We ran PBEsol ΔSCF on r2SCAN+rVV10 geometries on a Ga atom (in C4H10Ga; bonded to 2 C, and to 2 O of the surface) of reacted GaEt3 (split into C4H10Ga (on O) and C2H5 (on Ga)) on pristine (010) facet of β-phase Ga2O3 (coverage 0.73 × 10¹⁴ cm⁻²) (remark: its lab check passed, but had no case like this; the surface is metastable, as it has a lower form; its calibration, in a metal, may not carry over; other products may be lower) and found that its core-level Ga 2p3/2 binding energy (from the vacuum level of the adsorbate-free surface, calibrated to one measured line) is 1122.73 eV.